First-principles data

ordered In0.75Ga0.25Se [P3m1] by PET-OMat-S+D3(BJ) (machine-learned potential) -> elastic stiffness c44 9.82 GPa, ν (Hill average) 0.267
Mo3CB2 [Amm2] by optB88-vdW -> mean atomic volume 11.1 A^3/atom